First-principles data

Formula & Symmetry & System & Theory & Remark & Result \\
\hline
tetragonal Ba2Au2Al6Si3 & I4mm & - & r2SCAN & - & density of states N(E) averaged over approximately E_F ± 0.4 eV 0.300 states/eV per atom \\
hexagonal YbOs2 & P63/mmc & - & TM & - & density of states N(E) averaged over approximately E_F ± 0.4 eV 0.951 states/eV per atom \\
cubic SrTiO3 & Pm-3m & Lu substituting for Sr, 1 in 8 & r2SCAN & - & length of lattice vector a 3.898 Å; average bond length at the dopant site (12 nearest neighbors) 2.669 Å; lattice volume change on a per-atom basis -0.720 % \\
rhombohedral GaAl6N3P4 & R3m & V_Al^{0} center (site 5 of 6), 42-atom cell, μ_i = μ_i(pure element) & SCAN+rVV10 & doubtful: it includes the strain energy of another functional's geometry & E_form 3.61 eV \\
trigonal HfZr2S6 & P-3m1 & (11-20) surface plane, film thickness 9.4 Å & r2SCAN & - & electron affinity χ 4.88 eV \\
rhombohedral LaY2ScIn4 & R-3m & (10-10) surface plane, film thickness 7.6 Å & PBEsol & - & density of states N(E) averaged over approximately E_F ± 0.2 eV 0.785 states/eV per atom \\
LaFeCN & P4/nmm & (100) surface, 7.2 Å film & MS1 & doubtful: it includes the strain energy of another functional's geometry & surface energy 1.70 J m⁻² \\
Co6Al5CdSi3 & C2/m & close pair & HSE06 & doubtful: it includes the strain energy of another functional's geometry & energy of the pair relative to the two isolated defects -0.268 eV \\
tetragonal Ta4Pt & I4/m & Pd_Pt center, 1/5 substitution & LDA & doubtful: it includes the strain energy of another functional's geometry & substitution energy 0.85 eV \\
orthorhombic VCr2AlB4 & Pmmm & O_i^{0} center, periodic cell with 32 atoms & PBEsol & - & density of states N(E) averaged over approximately E_F ± 0.4 eV 0.358 states/eV per atom \\
FeNb2O6 & C2/m & (001) surface, 11.9 Å film & HSE06 & - & VBM depth below vacuum 5.16 eV \\
monoclinic Ti6C5F & C2/m & V_Ti^{0} center (site 1 of 2), 36-atom cell, μ_i = μ_i(pure element) & HSE06 & doubtful: it includes the strain energy of another functional's geometry & E_form 6.47 eV \\
Nb3V4Sn2 & P-3m1 & neutral Nb-on-V antisite (next to 1 V), 36-atom cell, from the pure elements & r2SCAN & doubtful: the cells may be in different spin or electronic states, so their differences needn't come from the stated change & E_form -1.78 eV \\
orthorhombic RuNi3Si8 & Fmmm & V_Ni^{0} center (site 2 of 2), 24-atom cell, μ_i = μ_i(pure element) & PBEsol & - & E_form 2.42 eV \\
trigonal Sn5Ge7 & P3m1 & Ga_Ge center (site 1 of 7), 1/21 substitution & r²SCAN+SOC & doubtful: it includes the strain energy of another functional's geometry & substitution energy -0.05 eV \\
tetragonal In4PAs2Sb & I-4 & As_i^{0} center, 32-atom cell, μ_i = μ_i(pure element) & r2SCAN & - & E_form 2.62 eV \\
orthorhombic TiVO4 & C2221 & (1 1 0) surface plane, film thickness 4.6 Å & r2SCAN & - & magnetization M 0.17 μB per atom \\
tetragonal Al2SiTe & I-42d & Zn_Al center, 1/16 substitution & HSE06 & - & calculated largest spacing between adjacent energy levels near the Fermi level 1.383 eV; calculated E_LUMO − E_HOMO 0.000 eV \\
rhombohedral Ni8SiGe7 & R3 & - & r2SCAN & - & theoretical density 8.317 g cm⁻³; mean NN distance 2.395 Å; length of lattice vector a 6.596 Å; c 15.99 Å; average distance between Si and its 7 nearest neighbours 2.413 Å; average distance between Ge and its 7 nearest neighbours 2.504 Å \\
triclinic Pt2I3Br2Cl & P1 & - & r2SCAN & - & mean atomic volume 31.8 Å³ per atom \\
orthorhombic WNiSi & Pnma & (0 0 1) surface plane, film thickness 3.5 Å & r2SCAN & - & calculated E_gap 0.00 eV \\
orthorhombic Pb3SeTe2 & Pmmn & - & r2SCAN & - & formation energy -0.56 eV/atom \\
rhombohedral MgSc4AgZn2 & R-3m & (11-20) surface plane, film thickness 7.2 Å & HSE06 & - & vacuum work function 3.92 eV \\
In5GaN4As2 & Cm & neutral Li interstitial, 24-atom cell & MS1 & - & density of states N(E) averaged over approximately E_F ± 0.4 eV 0.093 states/eV per atom \\
tetragonal Y2Ru3CoSi4 & P-4m2 & V_Ru^{0} center (site 2 of 3), 30-atom cell, μ_i = μ_i(pure element) & PBEsol & - & E_form 2.40 eV \\
tetragonal YRh3P & I4mm & V_Rh^{0} center (12-fold site), 25-atom cell, μ_i = μ_i(pure element) & r²SCAN+rVV10+SOC & doubtful: it includes the strain energy of another functional's geometry & E_form 1.98 eV \\
orthorhombic lithium permanganate (LiMnO4) & Cmcm & Cr_Mn center, 16.7% Cr doping & HSE06 & - & length of lattice vector a 5.482 Å; lattice constant b 8.446 Å; c 6.581 Å; average bond length at the dopant site (4 nearest neighbors) 1.632 Å; lattice volume change on a per-atom basis 1.325 % \\
YNiGeSi & Cmcm & (001) surface, 4.0 Å film & r2SCAN & - & mean NN distance 2.476 Å; film thickness (nucleus to nucleus) 2.229 Å; minimum interatomic distance 2.262 Å \\
tetragonal Cd3ZnS4 & P-4m2 & In_Cd center (site 2 of 2), 1/12 substitution & HSE06 & - & calculated largest spacing between adjacent energy levels near the Fermi level 1.994 eV; calculated E_LUMO − E_HOMO 0.000 eV \\
monoclinic Sr2Au3Ag & Cm & - & PBEsol & - & mean atomic volume 23.9 Å³ per atom \\
tetragonal RuZnSn4 & I4/mcm & V_Sn^{0} center, 24-atom cell, μ_i = μ_i(pure element) & PET-MAD-S 1.6 (machine-learned potential) & - & E_form 0.58 eV \\
tetragonal ScTiAl6 & P4/mmm & Cd_Al center (next to 8 Al, 2 Sc and 2 Ti), 1/24 substitution & HSE06 & - & density of states N(E) averaged over approximately E_F ± 0.4 eV 0.305 states/eV per atom \\